{"formula": "intermediate in the aqueous cleavage of the B-F bond of [B(OH)2F-F]⁻ by OH⁻", "case": "3 further explicit waters, etchant at 1 mol/L, dissociative path; at this point: with the bond broken and nothing in its place", "xc": "ωB97M-V/SMD//B3LYP-D4", "remark": "continuum solvation is poor at so high a charge", "IAO partial charge of the central B [e]": 0.94, "partial charge on the leaving fluorine from intrinsic atomic orbital analysis [e]": -0.73}
{"formula": "the intermediate in the aqueous cleavage of the B-O bond of [B(OH)3-OSiH3]⁻ (a cluster model of borosilicate glass) by OH⁻", "case": "3 further explicit waters, etchant at 1 mol/L, dissociative path; at this point: with the bond broken and nothing in its place", "xc": "ωB97M-V/SMD//B3LYP-D4", "remark": "continuum solvation is poor at so high a charge", "IAO partial charge of the central B [e]": 0.95, "partial charge on the leaving oxygen from intrinsic atomic orbital analysis [e]": -1.05}
{"formula": "intermediate in the aqueous cleavage of the B-O bond of [BF(OH)2-OH]⁻ by HF", "case": "3 further explicit waters, etchant at 1 mol/L, dissociative path; at this point: with the bond broken and nothing in its place", "xc": "ωB97M-V/SMD//B3LYP-D4", "IAO partial charge of the central B [e]": 1.05, "partial charge on the leaving oxygen from intrinsic atomic orbital analysis [e]": -0.87}